Simulation summary

[HSE06] monoclinic GeCu₂O₄ (space group C2/c), Zn at the Ge position (Zn_{Ge}), 1 in 4 (remark: doubtful): calculated widest DOS gap near the Fermi level EF = 1.333 eV
[HSE06] monoclinic CdInGaO₄ (cadmium indium gallium oxide) (space group Cm), N at the O position (N_{O}) (next to 2 Cd, 1 Ga and 1 In), 1 in 16: calculated widest DOS gap near the Fermi level EF = 1.633 eV, calculated E_gap (HOMO-LUMO) = 1.633 eV, M_tot per cell = 1 μB, maximum local spin moment = 0.668 μB
[r2SCAN] Nb3Sb2Te5 (space group I-43m), Sn substituting for Sb, 1 in 8: calculated widest DOS gap near the Fermi level EF = 0.834 eV, calculated E_gap (HOMO-LUMO) = 0.000 eV
[HSE06] reidite (zirconium orthosilicate) (space group I4₁/a), C at the Si position (C_{Si}), 1 in 4: calculated widest DOS gap near the Fermi level EF = 5.486 eV, calculated E_gap (HOMO-LUMO) = 5.486 eV; vs experimental value: undoped ZrSiO4 (amorphous): band gap 6.0 eV